Relaxed structures from a DFT study of the reaction Ru(CH3)Cp(CO)2* + H* → RuCp(CO)2* + CH4* on Ru(0001) precovered with 10.1 H per nm²

They can include metastable forms and reference structures, such as a clean host or a free molecule. Learned potentials proposed many of the starting structures, and made any amorphous part.

A slab (H16Ru100), relaxed in rev-vdW-DF2 with the first 50 atoms held:
116
Lattice="13.5531 0 0 -6.7765 11.7373 0 0 0 25" pbc="T T F"
Ru 0 1.565 6
Ru 2.711 1.565 6
Ru 5.421 1.565 6
Ru 8.132 1.565 6
Ru 10.842 1.565 6
Ru -1.355 3.912 6
Ru 1.355 3.912 6
Ru 4.066 3.912 6
Ru 6.777 3.912 6
Ru 9.487 3.912 6
Ru -2.711 6.26 6
Ru 0 6.26 6
Ru 2.711 6.26 6
Ru 5.421 6.26 6
Ru 8.132 6.26 6
Ru -4.066 8.607 6
Ru -1.355 8.607 6
Ru 1.355 8.607 6
Ru 4.066 8.607 6
Ru 6.776 8.607 6
Ru -5.421 10.955 6
Ru -2.711 10.955 6
Ru 0 10.955 6
Ru 2.711 10.955 6
Ru 5.421 10.955 6
Ru 1.355 0.782 8.138
Ru 4.066 0.782 8.138
Ru 6.777 0.782 8.138
Ru 9.487 0.782 8.138
Ru 12.198 0.782 8.138
Ru 0 3.13 8.138
Ru 2.711 3.13 8.138
Ru 5.421 3.13 8.138
Ru 8.132 3.13 8.138
Ru 10.843 3.13 8.138
Ru -1.355 5.477 8.138
Ru 1.355 5.477 8.138
Ru 4.066 5.477 8.138
Ru 6.777 5.477 8.138
Ru 9.487 5.477 8.138
Ru -2.711 7.825 8.138
Ru 0 7.825 8.138
Ru 2.711 7.825 8.138
Ru 5.421 7.825 8.138
Ru 8.132 7.825 8.138
Ru -4.066 10.172 8.138
Ru -1.355 10.172 8.138
Ru 1.355 10.172 8.138
Ru 4.066 10.172 8.138
Ru 6.777 10.172 8.138
Ru 0.001 1.564 10.265
Ru 2.711 1.564 10.269
Ru 5.421 1.564 10.268
Ru 8.133 1.565 10.268
Ru 10.843 1.562 10.262
Ru -1.353 3.914 10.262
Ru 1.355 3.914 10.262
Ru 4.066 3.915 10.258
Ru 6.777 3.913 10.257
Ru 9.49 3.911 10.253
Ru -2.71 6.259 10.268
Ru 0.004 6.26 10.272
Ru 2.718 6.264 10.262
Ru 5.421 6.26 10.27
Ru 8.132 6.259 10.257
Ru -4.065 8.607 10.268
Ru -1.352 8.604 10.265
Ru 1.363 8.603 10.251
Ru 4.066 8.599 10.262
Ru 6.775 8.606 10.258
Ru -5.42 10.954 10.269
Ru -2.709 10.954 10.27
Ru 0.005 10.954 10.264
Ru 2.713 10.951 10.272
Ru 5.419 10.954 10.262
Ru 1.392 5.493 12.345
Ru 4.066 5.486 12.326
Ru 6.769 5.482 12.327
Ru 0.032 7.847 12.343
Ru 2.709 7.826 12.323
Ru 5.414 7.82 12.326
Ru 1.353 10.133 12.343
Ru 4.071 10.133 12.345
Ru 1.363 0.778 12.392
Ru 4.066 0.783 12.392
Ru 6.778 0.758 12.391
Ru 9.489 0.757 12.396
Ru 12.199 0.759 12.389
Ru 0.02 3.14 12.389
Ru 10.823 3.141 12.385
Ru 2.727 3.162 12.361
Ru 5.424 3.167 12.361
Ru 8.116 3.164 12.363
Ru -1.333 5.489 12.396
Ru 9.45 5.474 12.363
Ru -2.689 7.836 12.391
Ru 8.101 7.804 12.361
Ru 6.757 10.143 12.361
Ru -4.066 10.172 12.392
Ru -1.334 10.16 12.365
H 2.706 0.003 13.441
H 1.358 2.37 13.422
H 4.074 2.405 13.42
H 6.777 2.396 13.411
H 9.479 2.366 13.411
H 12.192 2.35 13.4
H 0.022 4.709 13.426
H 10.823 4.692 13.411
H -1.331 7.05 13.425
H 9.445 7.018 13.411
H -2.697 9.376 13.434
H 8.086 9.354 13.42
H -1.337 11.732 13.434
H 1.361 11.712 13.425
H 4.064 11.711 13.426
H 6.758 11.724 13.422
